First-principles data

At the RPBE//rev-vdW-DF2 level, the reaction Al(CH3)2Cl* + NiCl2* → Al(CH3)2Cl2* + NiCl* on Al-terminated Ni2Al3(10-11) (remark: this method puts whole depositions too far uphill) shows a reaction energy relative to isolated adsorbed species, without coadsorbate interactions of -0.04 eV.

According to HSE06 ΔSCF on r2SCAN+rVV10 geometries, an Al atom (bonded to 3 Cl, and to N of the surface) of intact adsorbed AlCl3 on amorphous Si3N4 surface bearing 4.3 F nm⁻² and 4.3 NH nm⁻² (0.86 nm⁻² coverage) (remark: its lab check passed, but had no case like this; one small patch, and a learned potential made the glass; the surface is metastable, as it has a lower form; its calibration, in a metal, may not carry over) has an Al 2p3/2 binding energy (referenced to the vacuum level of the adsorbate-free surface, calibrated to one measured line) of 79.56 eV.

According to r2SCAN meta-GGA, a Ga atom (bonded to 4 O; 3.32 Å from the defect) at an O vacancy (charge 0; the missing O was bonded to 1 In, 1 Ga and 1 Zn; nearest metals Ga at 1.5 Å, In at 1.6 Å, Zn at 2.2 Å, Ga at 3.3 Å and Ga at 3.6 Å) in amorphous In-Ga-Zn oxide (In:Ga:Zn = 1:4:1) (remark: not checked against measurements; a learned potential made the glass; with the core hole its sign may differ) has an initial-state chemical shift of the Ga 1s binding energy from its mean in the defect-free film of -0.18 eV and a ΔE_B(Ga 1s, initial state) with respect to the same site in the defect-free cell of 0.08 eV.

According to r2SCAN meta-GGA, a Ga atom (bonded to 4 O; 3.96 Å from the defect) at an O vacancy holding one H (charge +1; as H on metal; the missing O was bonded to 1 In, 2 Ga and 1 Zn; nearest metals Ga at 1.8 Å, Zn at 2.2 Å, In at 2.4 Å, Ga at 3.1 Å and Zn at 3.5 Å) in amorphous 2:3:1 indium-gallium-zinc oxide (remark: such values missed their lab check; a learned potential made the glass; includes a lasting rearrangement of the glass; the sign means little, as η is near 1) has a gallium-71 quadrupolar coupling C_Q of 19.9 MHz and an electric field gradient asymmetry parameter of 0.92.

According to r2SCAN meta-GGA, a Zn atom (bonded to 4 O; to 5 O without the defect; 3.58 Å from the defect) at interstitial H (charge -1; as a hydroxyl; nearest metals Zn at 2.3 Å, In at 2.5 Å, Ga at 2.8 Å, In at 3.0 Å and Zn at 3.2 Å) in amorphous 5:1:6 indium-gallium-zinc oxide (remark: not checked against measurements; a learned potential made the glass; it may ionize in a larger cell; metals trap two of the electrons, and in HSE06 such forms are almost never as stable as charge +1; includes a lasting rearrangement of the glass; without the cell's charged background, about 0.2 eV higher per unit of positive charge; with the core hole its sign may differ) has an initial-state chemical shift of the Zn 1s binding energy from its mean in the defect-free film of 0.56 eV and a ΔE_B(Zn 1s, initial state) with respect to the same site in the defect-free cell of 0.26 eV.

At the PBEsol on r2SCAN geometries level, Ge_Si in Ti3SiC2 in P6_3/mmc (remark: not checked against measurements) shows a dissolution energy of Ge with elemental bulk Ge and Si as reference states of -0.08 eV.

At the RPBE//rev-vdW-DF2 level, the reaction Ni(CH2CHCH2)(Cp)* → Ni(CH2CHCH)(Cp)* + H* on Al/Ni-terminated NiAl(110) precovered with 4.3 C2H5 per nm² (lateral cell area: 0.94 nm²) (remark: the layer rearranges into a higher form than its reference, and a lower one may exist; the reactant is unbound in this method, so this means little) shows a barrier height from the adsorbed reactant to the transition state of 2.05 eV.

At the DD-PBE0 on HSE06 geometries level, a nearest-neighbor Au_Si–Sn_Si pair in diamond cubic Si (charge +1, spin 1, about C3v symmetry, nucleus: Si with 4 Si at 2.35 to 2.36 Å, 5.94 Å from the atom with the most spin, mean of 6 alike) (remark: the ground state is unsure) shows a Voronoi spin population of the atom of 0.031 electrons.

At the binary-encounter-Bethe (BEB) theory on G0W0 levels//ωB97X-D3(BJ) level, gaseous LaH2(NH2) (name: amidodihydridolanthanum) (remark: not checked against measurements) shows a 10 eV total electron ionisation (EI) cross-section of 0.760 Å², a 12 eV total electron ionisation (EI) cross-section of 2.13 Å², a 15 eV total electron ionisation (EI) cross-section of 4.03 Å², a 20 eV total electron ionisation (EI) cross-section of 6.36 Å², a 30 eV total electron ionisation (EI) cross-section of 8.91 Å² and a 50 eV total electron ionisation (EI) cross-section of 10.7 Å².

At the HSE06 + a hydrogenic model with r2SCAN's band mass level, Mg_Ga in GaAl3P4 in P-43m (ordered phase of the alloy) (remark: not checked against measurements) shows an ε(0/−1) − E_v of 0.12 eV and an E_c − ε(0/−1) of 2.19 eV.

According to LC-ωPBE-D3(BJ)/SMD//B3LYP-D4, the aqueous cleavage of the Ge-Ge bond of Ge(OH)F2-GeH3 (a cluster model of germanium) by HF (3 further explicit waters, etchant at 1 mol/L, associative path) (remark: this method missed its lab check) has a free energy of the pre-reaction complex with respect to the isolated reactants at 25 °C of 24.4 kJ/mol, a relative Gibbs energy of TS1 (Ge-F bond forming and H transfer, 25 °C, separated reactants taken as zero) of 28.9 kJ/mol, a ΔG(INT) vs. separated reactants (adduct, 25 °C) of 29.4 kJ/mol, a ΔG‡ measured from the separated reactants at 25 °C (TS2: Ge–Ge scission and H transfer) of 202.3 kJ/mol and a ΔG of the product complex vs. separated reactants (25 °C) of 24.5 kJ/mol.

According to RPBE//rev-vdW-DF2, the reaction tmm* → CH2CCH2* + CH2* on Hf/N-terminated HfN(100) (tmm: trimethylenemethane) has a barrier height from the adsorbed reactant to the transition state of 2.14 eV.

According to harmonic transition-state theory on RPBE//rev-vdW-DF2, the reaction Ir(C2H4)2(Cp)* → Ir(C2H4)2* + (Cp)* on Ir(111) precovered with 5.6 NH per nm² (lateral cell area: 1.61 nm²) (remark: the layer rearranges into a lower form than its reference; counts from the reactant's rearranged layer; the search may have missed a lower arrangement of the layer; a lower path, on which other bonds change too, may exist; the saddle is mainly another motion than the bond's breaking; may be too fast, as any rise to the separated fragments isn't counted; the reactant is unbound in this method, so this means little) has a log10 k_f(200 °C) in s⁻¹ of -13.9, a log10 k_f(300 °C) in s⁻¹ of -9.3 and a log10 k_f(400 °C) in s⁻¹ of -6.1.

According to binary-encounter-Bethe (BEB) theory on G0W0 levels//ωB97X-D3(BJ), gaseous HfCl(OEt) (name: chloro(ethoxo)hafnium) (remark: not checked against measurements; the spin-orbit correction may lower a closed shell slightly too much) has a 50 eV total electron ionisation (EI) cross-section of 15.8 Å², a 70 eV total electron ionisation (EI) cross-section of 16.4 Å², a 100 eV total electron ionisation (EI) cross-section of 15.7 Å², a 200 eV total electron ionisation (EI) cross-section of 12.3 Å², a 500 eV total electron ionisation (EI) cross-section of 7.14 Å² and a 1000 eV total electron ionisation (EI) cross-section of 4.32 Å².

According to r2SCAN meta-GGA, Zn/Ti co-substituted AlN in the layered hexagonal phase, kept flat, with cation-site fractions of 16.7% and 16.7%, respectively (Al32Zn8Ti8N48 SQS supercell, one configuration, coherent with wurtzite (0001) at 0% biaxial strain) (remark: the same calculation in HSE06 missed its lab check) has a calculated bandgap (counting any defect levels) of 0.58 eV.

At the r2SCAN+rVV10 level, a surface Hf atom (bonded to 6 O, and to S of the adsorbate; 1.1 Å below the adsorbate-free surface's top heavy atom) beside intact adsorbed EtSH on surface-hydroxylated m-HfO2(001) (7.6 OH_br/nm²) (0.95 nm⁻² coverage) shows a Hf-O bond length (min) of 1.99 Å, a largest bonded Hf–O distance of 2.23 Å and a surface–adsorbate Hf–S bond length of 2.87 Å.